Computed values

* C4H17B11 (P2_1/m): r²SCAN+rVV10 elastic shear modulus 5.1 GPa, Young's modulus 13.2 GPa, Poisson's ratio (μ) 0.28, calculated density 1.12 g/cm³, bulk modulus 10.1 GPa, universal anisotropy index A^U 0.98
* copper manganese telluride Cu2MnTe3 (P2_1/m): r²SCAN+rVV10 mean atoms-in-molecules (AIM) basin volume for Cu 13.7 Å³, mean atoms-in-molecules (AIM) basin volume for Mn 12.4 Å³, mean atoms-in-molecules (AIM) basin volume for Te 33.6 Å³